At the GGA-PBE level, a neutral Ti vacancy in AlB2-type TiB2 (P6/mmm) (24-atom cell, B-rich) (remark: doubtful: it includes the strain energy of another functional's geometry) shows an energy of formation of 2.3 eV. At the DFT-LDA level, the A-type Y₂O₃(0001) surface (17.3 Å film) (remark: doubtful: it includes the strain energy of another functional's geometry) shows a specific surface energy of 1.1 J m-2. In experiments on Y2O3 (cubic, Ia-3), the mean surface energy is 1.66 J/m² (surface enthalpy). At the PBE+D3(BJ) level, BiSbS₂Te (P2/m, monoclinic) shows a mass density of 6.395 g cm⁻³, an average nearest-neighbor distance of 2.782 angstrom, a lattice parameter along the a axis of 7.074 angstrom, a b lattice parameter of 4.075 angstrom, a cell length c of 9.705 angstrom and a β (conventional cell) of 104.1 degrees. According to GGA-PBE, TiW (Cmmm, orthorhombic) has a DOS within ~0.2 eV of EF of 1.351 states/eV per atom and a mean carrier speed at the Fermi energy of 4.164 10⁵ m/s. At the r²SCAN level, Au-site Cu (CuAu) in AuSb₂ (Pa3̄, cubic) (1 in 8) shows a DOS within ~0.4 eV of EF of 0.396 states/eV per atom. According to GGA-PBEsol, a neutral Cd vacancy in CdZnSSe (R3m) (28-atom cell) has an average outward displacement of the defect's nearest neighbors of -0.196 angstrom and a maximum displacement of a host atom from its unrelaxed position of 0.223 angstrom. At the revPBE level, orthorhombic SrF₂ shows a calculated VBM–CBM gap of 7.6 eV. At the r²SCAN level, the TiGeSi(100) surface (Fdd2, orthorhombic) (4.9 Å film) shows an average nearest-neighbor distance of 2.352 angstrom, a geometric slab thickness excluding atomic radii of 3.210 angstrom and a shortest interatomic distance d_min of 2.274 angstrom. At the GGA-PBEsol level, Ti-site Ta (TaTi) (site 1 of 2) in Ti₄Si₃Ge (P2/m, monoclinic) (6.25% Ta) shows a DOS within ~0.4 eV of EF of 0.582 states/eV per atom. According to GGA-PBEsol, the (010) surface of WPtNi (Imm2) (9.4 Å film) has an average nearest-neighbor distance of 2.583 angstrom, a geometric slab thickness excluding atomic radii of 7.509 angstrom and a shortest interatomic distance d_min of 2.559 angstrom. At the B3LYP level, Lu-site Sn (SnLu) in LaY₂LuO₆ (P3m1, trigonal) (1 in 4) shows a calculated ε(lowest unoccupied) − ε(highest occupied) of 1.422 eV. According to PET-OMat-S (machine-learned potential), a neutral Li-on-Nb antisite defect (LiNb) in Li₂TaNbO₆ (R3, rhombohedral) (40-atom cell, from the pure elements) has an energy of formation of 11.2 eV. According to MACE-MPA-0 (machine-learned potential), a neutral Si monovacancy (VSi) (site 3 of 9) in SnSi₉ (Cm, monoclinic) (30-atom cell, Sn-rich) has an energy of formation of 1.4 eV. At the GGA-PBEsol level, the SrCaO₂(112̄0) surface (P6̄m2, hexagonal) (6.8 Å film) shows an average nearest-neighbor distance of 2.272 angstrom, a geometric slab thickness excluding atomic radii of 5.377 angstrom and a shortest interatomic distance d_min of 2.208 angstrom. According to GGA-PBE, In2AlGaO6 (R3) (remark: doubtful: it includes the strain energy of another functional's geometry) has a mixing energy relative to InAlO₃ and InGaO₃ in the R3c structure of 3.756 meV/atom. At the DFT-LDA level, the Fe₂CoNi(110) surface (Pmmm, orthorhombic) (3.9 Å film) shows a specific surface energy of 2.8 J m-2.